Computed values

monoclinic HfO₂ (space group P2₁/c), Nb-Zr pair (NbHf–ZrHf), charge 0, spin 1/2, about C1 symmetry, nucleus: O with 1 Nb at 2.00 Å and 2 Hf at 2.07 to 2.13 Å, 2.0 Å from the atom with the most spin by PBEsol on HSE06 geometries (remark: the sign means little, as η is near 1) → ¹⁷O nuclear quadrupole coupling e²Qq/h 1.42 MHz
monoclinic ZrO₂, Nb-H pair (Nb_Zr–Hᵢ), charge -1, spin 1/2, about C1 symmetry, nucleus: O with 2 Zr at 2.02 to 2.10 Å, 1 Nb at 2.10 Å and 1 H at 2.13 Å, 2.1 Å from the atom with the most spin by r2SCAN on HSE06 geometries → ¹⁷O nuclear quadrupole coupling e²Qq/h -1.88 MHz, net spin within the atom's Voronoi cell 0.032 electrons
alpha-Al2O3 (space group R-3c), Mo on Al's site, charge -1, spin 1, about C3 symmetry, nucleus: O with 4 Al at 1.85 to 1.98 Å, 3.8 Å from the atom with the most spin, mean of 3 alike by r2SCAN on HSE06 geometries → ¹⁷O nuclear quadrupole coupling e²Qq/h 2.26 MHz, net spin within the atom's Voronoi cell 0.001 electrons
alpha-quartz SiO2 (space group P3221), Os on Si's site, charge -1, spin 3/2, about C2 symmetry, nucleus: O with 1 Si at 1.60 Å and 1 Os at 1.94 Å, 1.94 Å from the atom with the most spin, mean of 2 alike by DD-PBE0 on HSE06 geometries (remark: the sign means little, as η is near 1) → ¹⁷O nuclear quadrupole coupling e²Qq/h -3.99 MHz